| Compound | Space group | Method | Computed minimum direct band gap (G0W0+SOC) [eV] | Computed ΔE_g (direct minus fundamental, SOC-corrected G0W0) [eV] |
|---|---|---|---|---|
| Bi2O3 | P-421c | G0W0 from r2SCAN (with r2SCAN's spin-orbit coupling added) | 2.77 | 0.00 |
| orthorhombic BiAlO3 | Pna2_1 | G0W0 from r2SCAN (with r2SCAN's spin-orbit coupling added) | 4.84 | 0.00 |